First-principles data

Within revPBE, YAl2Sc4N7 [C2/m] (remark: doubtful: it includes the strain energy of another functional's geometry) is found to have a mixing energy relative to Y3Sc4N7 and Al3Sc4N7 in the C2/m structure of 66.59 meV atom⁻¹.